r²SCAN gives an O atom (bonded to 1 In and 2 Ga; 2.57 Å from the defect) at an O vacancy (charge 0; the missing O was bonded to 3 In and 1 Ga; nearest metals In at 1.8 Å, In at 2.0 Å, In at 2.2 Å, Ga at 2.4 Å and Ga at 3.3 Å) in amorphous InGaZnO4 (remark: not checked against measurements; a learned potential made the glass; with the core hole its sign may differ) an initial-state ΔBE(O 1s) vs. the O mean in the defect-free film of 0.06 eV and an O 1s binding energy shift in the initial-state approximation, relative to the same atom without the defect of 0.35 eV.